ωB97M-V/C-PCM//B3LYP-D4 gives Ge(SiH$_3$)$_3$-H + HF (Ge-H cleavage in water, SiGe cluster model) (3 extra explicit H2O, [etchant] = 1 M, direct route, no adduct) (remark: this method missed its lab check; the change with temperature is unreliable; ωB97M-V's barriers for Ge and SiGe are far above those from measured etch rates) a log₁₀(k$_{TST}$/s⁻¹) per bond (80 °C, [etchant] = 1 M) of -13.0.